Simulation summary

At the DFT-r2SCAN level, SrLiF₃ [Pm3̄m] shows a density of 4.54 g/cc, an energy relative to competing phases of 43 meV per atom and a cohesive energy of the solid of 4.97 eV per atom.

According to DFT-PBE, AlLa₂Ge [Amm2] has a density of 5.59 g/cc, an energy relative to competing phases of 22 meV per atom, a cohesive energy of the solid of 4.56 eV per atom and a Fermi-level density of states of 0.94 per eV per atom.

According to r2SCAN+rVV10, ZnPbLi₂O₄ [I4̄] has a density of 6.01 g/cc, an energy relative to competing phases of 43 meV per atom and a cohesive energy of the solid of 4.02 eV per atom.

At the r2SCAN+rVV10 level, PbK₂F₆ [P3̄m1] shows a density of 4.79 g/cc, an energy relative to competing phases of -14 meV per atom and a cohesive energy of the solid of 3.80 eV per atom.

According to DFT-r2SCAN, Ba2DyCu3O6 [P4/mmm] has a density of 6.83 g/cc and an energy relative to competing phases of -14 meV per atom.

According to DFT-r2SCAN, Zr3Mn3AlAs2 [P-62m] has a density of 6.68 g/cc, a cohesive energy of the solid of 4.79 eV per atom and a Fermi-level density of states of 0.341 per eV per atom.

At the DFT-r2SCAN level, CaMgSi [Pnma] shows a density of 2.24 g/cc, an energy relative to competing phases of -80 meV per atom and a cohesive energy of the solid of 3.32 eV per atom.

In the lab, Ni31Si12 (P321) shows a density of 7.58 g/cm³ (γ, Ni31Si12 type). According to DFT-r2SCAN, Ni31Si12 [P321] has a density of 7.82 g/cc, an energy relative to competing phases of 2 meV per atom, a cohesive energy of the solid of 5.12 eV per atom and a Fermi-level density of states of 0.57 per eV per atom.

At the r2SCAN+rVV10 level, ScAuS₂ [P6₃/mmc] shows a density of 5.68 g/cc and a cohesive energy of the solid of 4.91 eV per atom.

At the optB86b-vdW level, PbSbF₉ [R3̄] shows a density of 5.39 g/cc and an energy relative to competing phases of 36 meV per atom.

According to DFT-r2SCAN, TmKS₂ [R3̄m] has a density of 4.52 g/cc and an energy relative to competing phases of -213 meV per atom.

At the DFT-r2SCAN level, Rh3In3Sn4 [Im-3m] shows a density of 9.00 g/cc, an energy relative to competing phases of -51 meV per atom, a cohesive energy of the solid of 4.11 eV per atom and a Fermi-level density of states of 0.26 per eV per atom.

At the DFT-r2SCAN level, Y₂LiCsO₄ [R3̄m] shows a density of 5.19 g/cc and a cohesive energy of the solid of 5.69 eV per atom.

In the lab, ThSiTe (tetragonal, P4/nmm) shows a density of 7.97 g/cm³ (powder, directly measured). At the r2SCAN+rVV10 level, ThSiTe [I4/mmm] shows a density of 8.08 g/cc, an energy relative to competing phases of 12 meV per atom, a cohesive energy of the solid of 5.61 eV per atom and a Fermi-level density of states of 0.20 per eV per atom.

At the DFT-r2SCAN level, Hf₂Y₂O₅Se₂ [I4/mmm] shows a density of 6.77 g/cc, an energy relative to competing phases of 35 meV per atom and a cohesive energy of the solid of 6.97 eV per atom.

According to DFT-r2SCAN, LiRb₂AsO₄ [Cmc2₁] has a density of 3.93 g/cc, an energy relative to competing phases of -8 meV per atom and a cohesive energy of the solid of 4.11 eV per atom.

At the r2SCAN+rVV10 level, Al₅CuSe₈ [F4̄3m] shows a density of 4.75 g/cc, an energy relative to competing phases of 13 meV per atom and a cohesive energy of the solid of 4.09 eV per atom.

According to DFT-r2SCAN, monoclinic TaLaO₄ has a density of 7.78 g/cc, an energy relative to competing phases of -54 meV per atom and a cohesive energy of the solid of 7.40 eV per atom.

According to DFT-r2SCAN, GdRb₇O₅ [P1] has a density of 4.33 g/cc, an energy relative to competing phases of 3 meV per atom and a cohesive energy of the solid of 3.42 eV per atom.

According to r2SCAN+rVV10, BeCa₂As₂ [Ibam] has a density of 3.68 g/cc, an energy relative to competing phases of -53 meV per atom and a cohesive energy of the solid of 4.03 eV per atom.

According to r2SCAN+D4, WUO₆ [R3̄] has a density of 7.43 g/cc and an energy relative to competing phases of 59 meV per atom.

At the DFT-r2SCAN level, TcLaSi [P2₁3] shows a density of 6.65 g/cc, an energy relative to competing phases of 291 meV per atom, a cohesive energy of the solid of 5.29 eV per atom and a Fermi-level density of states of 0.59 per eV per atom.

According to DFT-r2SCAN, AlBe₃ScC₃ [R3m] has a density of 3.10 g/cc, an energy relative to competing phases of 48 meV per atom and a cohesive energy of the solid of 5.63 eV per atom.

At the r2SCAN+rVV10 level, Hg₂SiO₄ [Fddd] shows a density of 8.49 g/cc, an energy relative to competing phases of 11 meV per atom and a cohesive energy of the solid of 4.08 eV per atom.